Calculated properties

Task: estimate the r²SCAN+rVV10, averaged at 300 K result for LuBiCl6 (space group R-3).
Answer: avg. m_h* 2.62 m₀

Task: estimate the VASP (PBEsol, Makov-Payne) result for O (CN = 4) neighboring Nb and Si (HfO2 host, Δμ(O) = −3 eV).
Answer: energy depth of the first captured electron 0.909 eV, optical ionisation energy of the first captured electron 1.58 eV, defect correlation energy U 0.467 eV and binding energy 0.131 eV

Task: estimate the PBE result for the cubic iridium beryllium silicide Ir2BeSi(110) surface (space group No. 225).
Answer: E_surf 1.46 J/m2

Task: estimate the the study of a defect (r²SCAN+rVV10, against HSE06's band edges) result for H at an interstitial site in rhombohedral Ba3P2 (barium phosphide) (space group No. 167).
Answer: defect formation energy (DFE) with E_F at the center of the band gap, under defect-favoring growth conditions 0.99 eV

Q: What does r2SCAN give for orthorhombic nickel platinum germanide NiPtGe (space group No. 62)?
A: The bulk modulus (K) is 190 GPa, the modulus of rigidity is 45 GPa and the E is 125 GPa.

Task: estimate the r2SCAN result for monoclinic ScBaKGe2O7 (space group No. 9).
Answer: net spin moment 0.00 μ_B/atom

Task: estimate the r2SCAN result for MgNb3O3 (space group Pm-3m).
Answer: net spin moment 0.00 μ_B/atom

Task: estimate the r²SCAN+rVV10 result for TlScSe2 (space group P63/mmc) (no spin).
Answer: mass per unit volume 6.61 g cm⁻³ and energy of cohesion 4.45 eV atom⁻¹

Task: estimate the r2SCAN result for orthorhombic Y-Zr-Pt compound Y2Zr3Pt3 (space group No. 63).
Answer: formation energy per atom -0.96 eV atom⁻¹

Q: What does HSE06 give for tetragonal MgSr2O2Cl2 (space group No. 139)?
A: The calculated band-gap energy is 5.32 eV.

Q: What does VASP (PBEsol with hybrid band edges) give for WSe2 containing 10^18 Ta atoms/cm³, grown at 1000 °C and anion richness 0.1 (0 = anion-poor, 1 = anion-rich) (remark: in holes, at the solubility limit)?
A: The log10 doping limit (cm⁻³) is 20.76.

Q: What does HSE06 defect energies in mass action give for a 4H-SiC crystal grown in hydrogen (10^−1 bar, 1950 °C, anion share 1) with Al incorporated at 10^18.8 cm⁻³ (remark: hydrogen from H2 or its compound with the anion, whichever gives it the lower chemical potential)?
A: The log10 of the hole concentration in cm⁻³ is 17.65, the compensating charge density (log10 of the value in cm⁻³) is 13.99 and the dopant supersaturation is -0.990 eV.

Task: estimate the r2SCAN result for tetragonal zirconium copper arsenide ZrCuAs2 (space group No. 129).
Answer: cell volume per atom 16.9 Å3/atom

Q: What does r2SCAN give for rhombohedral cesium thorium antimonide CsTh3Sb4 (space group No. 166)?
A: The formation energy per atom is -1.00 eV atom⁻¹.

Q: What does r2SCAN give for tetragonal barium rhodium phosphide BaRh2P2 (space group No. 139)?
A: The mass per unit volume is 6.78 g cm⁻³, the E_compound − E_competing phases is -95 meV/atom, the energy of cohesion is 5.04 eV atom⁻¹ and the total density of states (TDOS) at E_F is 0.65 per eV per atom.

Q: What does r²SCAN+rVV10 give for ZrTiSi (space group I4/mmm)?
A: The site magnetic moment (max.) is 0.67 μB, the magnetic polarization J is 0.00 T, the absolute spin polarisation at the Fermi level is 0.0 % and the min(E_non-FM) − E_FM is -9.1 meV per magnetic atom.

Task: estimate the r²SCAN+rVV10, against HSE06's band edges result for In on Sn's site in TlSn2I5 (space group I4/mcm).
Answer: donor energy level below the bottom of the conduction band 1.04 eV, acceptor CTL w.r.t. VBM 0.90 eV and energy separation between the deepest defect level and the nearest band edge 0.90 eV

Q: What does CCSD(T) embedded in MP2 give for (CH3)(GeH3)PH on a Si–Ge dimer of Ge(100) at −2% strain?
A: The binding energy for molecular adsorption is 1.53 eV, the hydrogen transfer barrier ΔE‡ is 0.787 eV, the dissociated-state binding energy E_b is 2.53 eV and the energy release on dissociation of the adsorbed molecule is 1.00 eV.

Q: What does r2SCAN give for tetragonal rubidium lithium tungsten oxide RbLiWO4 (space group No. 82)?
A: The ε_elec from r2SCAN is 2.45.

Task: estimate the r2SCAN result for orthorhombic sodium yttrium titanium oxide NaYTiO4 (space group No. 57).
Answer: net spin moment 0.00 μ_B/atom

Task: estimate the VASP (PBEsol) result for CdTe containing 10^17.75 As atoms/cm³, grown at 1000 °C and anion richness 0.2 (0 = anion-poor, 1 = anion-rich) (remark: in holes, at the solubility limit).
Answer: log10 doping limit (cm⁻³) 19.98

Task: estimate the r2SCAN result for La4CO4 (space group R-3m).
Answer: mass per unit volume 6.55 g cm⁻³, E_compound − E_competing phases 48 meV/atom and energy of cohesion 6.61 eV atom⁻¹

Task: estimate the r2SCAN result for orthorhombic La-Ni-Cd compound LaNi4Cd (space group No. 51) (remark: the magnetic order is undecided).
Answer: net spin moment 0.00 μ_B/atom

Task: estimate the r²SCAN+rVV10 result for tetragonal barium hafnium nitride BaHfN2 (space group No. 129).
Answer: mass per unit volume 8.05 g cm⁻³, E_compound − E_competing phases -111 meV/atom and energy of cohesion 6.27 eV atom⁻¹

As measured, YPb2 (phase not stated) has a formation enthalpy of -111.7 kJ/mol (direct isoperibol calorimetry).
Task: estimate the PBE result for orthorhombic Y-Pb compound YPb2 (space group No. 63).
Answer: formation energy per atom -0.40 eV atom⁻¹

Q: What does ΔSCF with r²SCAN give for hBN with C on B(0,0) B(0,1) B(1,1) B(1,2) N(0,0) N(0,1) N(1,1) N(1,2) at (+1, +1)% strain?
A: The ΔE (ground state → triplet) is 1.48 eV.

Q: What does HSE06 give for orthorhombic Hg2SiO4 (space group No. 70)?
A: The calculated direct band gap is 2.91 eV.

Q: What does r2SCAN give for rhombohedral lead erbium rhodium oxide Pb3ErRhO6 (space group No. 167) (remark: 4f moments left out)?
A: The net spin moment is 0.00 μ_B/atom.

Task: estimate the r²SCAN+rVV10 result for rhombohedral Al2ZnSe3S (space group No. 166).
Answer: cell volume per atom 20.1 Å3/atom

Task: estimate the r2SCAN result for the tetragonal holmium palladium silicide HoPd2Si2(103) surface (space group No. 139).
Answer: E_surf 1.39 J/m2

Task: estimate the HSE06 result for CuBeBr3 (space group Pmna).
Answer: calculated direct band gap 3.53 eV

Task: estimate the r2SCAN result for trigonal magnesium nickel gallium antimonide Mg4Ni8Ga3Sb2 (space group No. 164) (no spin).
Answer: formation energy per atom -0.27 eV atom⁻¹